Computed values

| compound | space group | method | elastic tensor component C24 [GPa] | elastic tensor component C25 [GPa] | elastic tensor component C26 [GPa] | elastic tensor component C34 [GPa] | elastic tensor component C35 [GPa] | elastic tensor component C36 [GPa] |
|---|---|---|---|---|---|---|---|---|
| vanadyl difluoride (VOF2) | P1 | r2SCAN+U | 22.8 | 1.1 | -0.4 | -2.3 | -2.1 | -2.9 |